crystal; space group; functional; remark; energy of mixing from Li2MnTa3O8 and Na2MnTa3O8 in the R3m structure [meV/atom]
NaLiMnTa3O8; R3m; GGA-PBE; doubtful: it includes the strain energy of another functional's geometry; 1.729